Simulation summary

GaAl2B2N5 [R3m] was studied in GGA-PBEsol, where its orientationally averaged effective hole mass (harmonic average) equals 0.680 m₀.
Within GGA-PBEsol, rock-salt BiLu (uniaxial [111] strain of +1.6%) is found to have a lowest q = 0 optical phonon frequency ν$_{opt}$ (minus sign if imaginary) of 118.2 cm⁻¹.